## atomic O adsorbed on hydroxylated rutile SnO2(110), with 4.7 terminal OH and 4.7 bridging OH per nm², coverage 0.78 per nm²
r²SCAN+rVV10 results
remark: at best metastable, as a reacted form is lower in r2SCAN+rVV10; a bond of the surface opens
shortest O-Sn bond length between adsorbate and surface: 2.02 Å
shortest interfacial O–O bond (adsorbate–surface): 1.45 Å

## wurtzite GaN (P6₃mc), indium–hydrogen defect pair (In_{Ga}–Hᵢ), charge -1, Cs symmetry, local vibrational mode: the 2nd highest of 3
HSE06 at r²SCAN's lattice results
harmonic vibrational frequency (72-site supercell, single k-point): 1391 cm-1